Y3Zn4Sn2 in C2/m
functional: r²SCAN
closest Zn–Zn contact distance: 2.49 Å
NN Zn–Sn separation: 2.68 Å
NN Y–Zn separation: 2.97 Å

Ag2PtBa in R3m
functional: r²SCAN
electric field gradient Vzz at Ba: -11.3 ×10²¹ V/m²
quadrupole asymmetry parameter for barium: 0.00
size of the Ba NMR quadrupolar coupling CQ: 64.5 MHz
highest nuclear quadrupole resonance frequency of barium: 32.3 MHz